amorphous Si3N4 with 4.3 NH2 and 4.3 NH per nm², full inhibitor layer of trimethoxy(phenyl)silane (bound by SiPh(OMe)3 + H* → SiC8H11O2* + CH4O), 1.16 nm² cell, 1.7 molecules per nm² | rev-vdW-DF2//r2SCAN+rVV10 (remark: r2SCAN+rVV10 missed its lab check on layers' densities and losses; one patch of a glass that a learned potential made; the slab has a lower form; this layer may not form) | mean reaction energy per molecule -0.35 eV | adsorption reaction energy of the weakest-bound molecule in the layer (negative = exothermic) -0.29 eV
gaseous MoF4 | PW6B95-D3(BJ)//ωB97X-D3(BJ) (remark: the singlet is spin-contaminated, so the true gap may be twice this) | E<sub>S</sub> − E<sub>T</sub> 38.0 kJ/mol